First-principles data

Pt2Al3 (space group P-3m1) / r2SCAN+SOC / DOS near E$_F$ (about ±0.4 eV) 0.175 states/eV per atom
KFeF3 (space group Pm-3m), Sr substituting for K, 1 in 8 / WC (remark: doubtful: it includes the strain energy of another functional's geometry) / substitution energy -0.75 eV
Hf5TiN5 (space group C2/m), (100) surface, 9.4 Å film / optB88-vdW / workfunction 3.61 eV
tetragonal BaMg$_6$Al$_2$ intermetallic (space group P4/mmm), $\mathrm{Sn_{Mg}}$ defect (12-fold site), 1-in-48 replacement / DFT (r2SCAN) / unit-cell parameter a 4.819 Å / length of lattice vector c 9.747 Å / average nearest-neighbor distance at the 12-coordinate dopant site 3.228 Å / volumetric strain based on volume per atom -0.052 %
CoPt$_3$Ni$_3$ intermetallic, (010) film, approximately 7 Å thick, indexed in the ordered unit cell, with Ru on the outermost Pt sites / DFT (r2SCAN) / total magnetic moment per atom 0.91 μB/atom
monoclinic Hf$_2$TiSnS$_8$ (hafnium titanium tin sulfide) (space group C2/m), sheet, 1 ML / MVS / conduction band minimum below the vacuum level 5.91 eV
tetragonal PdTl$_2$Br$_2$Cl$_4$ (space group I4/mmm) / DFT (PBEsol) / unit-cell parameter a 6.927 Å / length of lattice vector c 9.816 Å
SrCu intermetallic, (11-20) film, slab thickness of about 8 Å / DFT (LDA) / workfunction 3.06 eV